DFT results

Compound	Case	Functional	Remark	Infrared intensity per cell, sum of the two in-plane polarizations [km/mol]
amorphous SiO2 with a surface OH density of 4.1 nm⁻²	band of the symmetric C-H stretch of CH2 bonded to C and N (the higher in wavenumber of 2 such; one mode per cell) at the reacting site before the step (O)2Hf(NEtMe)2* + H2O → (O)2Hf(NEtMe)(OH)* + HNEtMe (earlier: Hf(NEtMe)4 binds at O-H and loses NEtMe as HNEtMe, then the grafted group loses NEtMe as HNEtMe to another O-H), cell covering 1.5 square nanometres	GGA-PBEsol	not checked against measurements; one small patch, and a learned potential made the glass; rough, from few k-points	42